Computed values

r2SCAN run on antifluorite Mg2Ge (111) surface finished: electron affinity Eea calculated with a semilocal XC functional = 2.79 eV, ionization energy (IE) calculated with a semilocal XC functional = 3.23 eV
PBEsol run on Ta1 Te4 (P4/mcc) finished: net magnetic moment μ = 0.00 μB/atom
HSE06 run on Ga3O3N (R-3m) finished: E_f = -1.50 eV atom⁻¹
r2SCAN run on Ge1 Sb6 Ti10 (21-30) surface (P-31m) finished: surface formation energy = 1.24 J m⁻²
optB86b-vdW run on Ga2 Se5 (Cc) finished: average volume per atom = 25.1 Å³/atom
r2SCAN run on Cd1 Pd16 Si15 (Cm), dilute-limit Cd incorporation finished: dopant heat of solution ΔH_sol = 0.22 eV, E_sol(dopant) at the solubility limit = 0.26 eV, solute misfit volume ΔV = 6.2 Å3, Eb (solute–vacancy) = -0.04 eV
r2SCAN, from the Fermi surface run on In5 Mn1 Rh6 (Cmmm) finished: average plasma frequency ωp = 3.18 eV
an optimally tuned hybrid (PBE-based) run on N3 W1 Y1 (C2/c) finished: optimally tuned αSR = 15.4 %, mean-square spread of the Wannier orbital chosen for optimal tuning = 1.91 Å²
HSE06 run on Nb1 O8 V3 (Cm) finished: computed minimum direct band gap = 2.42 eV, theoretical density = 4.28 g/cm³, decomposition energy ΔEd (compound minus competing phases) = 22 meV per atom
r2SCAN+rVV10 run on N2 Te1 Th2 (I4/mmm) finished: γ_(001) for the most stable termination = 0.92 J m⁻²
r2SCAN run on monoclinic ZnWO4 finished: shear modulus G = 55 GPa, E-modulus = 149 GPa
PBEsol run on N4 Ti1 Zr3 (R-3m) finished: shear modulus G = 166 GPa, E-modulus = 415 GPa
the RPA on formation and cohesion (on r2SCAN's orbitals) run on theta-CuGa2 (P4/mmm) finished: random-phase-approximation (RPA) formation energy = -0.09 eV atom⁻¹, RPA cohesive energy = 2.99 eV atom⁻¹
r2SCAN+rVV10 run on Cs4 I5 In1 (I4) finished: E_f = -1.49 eV atom⁻¹
r2SCAN+rVV10 run on Mo1 O4 Tl2 (C2) finished: bulk elastic modulus = 29 GPa
r2SCAN, against HSE06's band edges run on C2 Hf1 N4 (Pbcn), Sc-for-Hf substitution (ScHf) finished: acceptor ionization energy ΔEA from the valence band edge = 0.73 eV, ionization energy of the deepest defect level, measured from the nearer band edge = 0.73 eV, defect-related photoluminescence (PL) peak energy = 2.44 eV, defect capture barrier Eb (classical) = 2.20 eV
r2SCAN+U run on F12 Li2 Mn5 (C2/m) finished: average volume per atom = 11.3 Å³/atom
r2SCAN run on Cr5 Rh1 (P4/mmm) finished: E_f = 0.03 eV atom⁻¹
r2SCAN run on MnFe2Co (I4/mmm) finished: theoretical density = 7.98 g/cm³, decomposition energy ΔEd (compound minus competing phases) = 195 meV per atom, atomisation energy per atom = 4.28 eV atom⁻¹, electronic DOS g(EF) = 0.53 per eV per atom
r2SCAN run on O6 Si2 Zr1 (C2/c) (remark: with most of the surface rearranged) finished: area-weighted mean surface energy from the Wulff construction = 1.33 J m⁻², Wulff area ratio A_{hkl}/A_total for the dominant form = 33 %, equilibrium morphology flatness = 1.19, elongation of the crystal's equilibrium form = 1.044, E_f of a 5 nm nanoparticle = -3.060 eV atom⁻¹
RPBE run on Cu1 Ni1 Se2 (P-1) (remark: on (010)) finished: EDL capacitance calculated with the RPBE functional = 12.4 μF/cm², PZC (RPBE) = 0.59 V
r2SCAN+U ΔSCF, scaled to measurement run on B2 O4 Sr1 (Pbcn) finished: estimated lowest 4f→5d absorption energy of Ce³⁺ = 3.94 eV
r2SCAN run on BaPdSn3 (I4mm) finished: theoretical density = 7.29 g/cm³, decomposition energy ΔEd (compound minus competing phases) = -55 meV per atom, atomisation energy per atom = 3.86 eV atom⁻¹, electronic DOS g(EF) = 0.35 per eV per atom
r2SCAN run on Ba4 O9 Ta2 (10-10) surface (P321) finished: surface formation energy = 1.00 J m⁻²
r2SCAN+U run on Ho8Cr7TeO32 (I222) finished: shear modulus G = 52 GPa, E-modulus = 139 GPa
r2SCAN run on Al4 La1 Mg1 (F-43m) finished: average volume per atom = 20.9 Å³/atom
r2SCAN+rVV10 run on Cs1 Ga1 Te2 (C2/c) finished: bulk elastic modulus = 14 GPa
r2SCAN+rVV10 run on 1T-VSe2 (P-3m1) finished: sliding energy barrier = 2.56 meV/Å^2, sliding barrier ΔE_slide (larger value if there are two inequivalent gaps) = 2.56 meV/Å^2
r2SCAN run on Cr1 Mo1 O6 Sr2 (I4/m) finished: bulk elastic modulus = 180 GPa
r2SCAN+rVV10 run on Br3 Ga1 La3 (Pm-3m) finished: elongation of the crystal's equilibrium form = 1, equilibrium morphology flatness = 1, area-weighted mean surface energy from the Wulff construction = 0.581 J m⁻², E_f of a 5 nm nanoparticle = -1.438 eV atom⁻¹
the study of doping limits (r2SCAN, against HSE06's band edges) run on stannite CuZn2InS4 (I-42m) finished: E_pin(p-type) − E_VBM = 0.43 eV, E_CBM − E_pin for n-type doping = 0.43 eV, larger of the n-type and p-type doping limits = 0.43 eV
r2SCAN run on Ce1 Co2 Ge2 (I4/mmm) finished: theoretical density = 8.10 g/cm³, decomposition energy ΔEd (compound minus competing phases) = -33 meV per atom, atomisation energy per atom = 4.78 eV atom⁻¹, electronic DOS g(EF) = 0.78 per eV per atom